formula & symmetry & method & result \\
\hline
AgF$_{6}$Ni$_{2}$Rb & #155 & r2SCAN+U & D$_{calc}$ 5.46 g/cc; decomposition energy (negative if stable) 15 meV per atom \\
CaGaAl & P-6m2 & DFT-r2SCAN & average volume per atom 22.8 Å³/atom \\
Ca$_{2}$NaS$_{4}$Sc & #65 & r2SCAN+rVV10 & ΔE$_{f}$ -2.24 eV atom⁻¹ \\
ErIr3B2 & P6/mmm & DFT-PBE & ΔE$_{f}$ -0.68 eV atom⁻¹ \\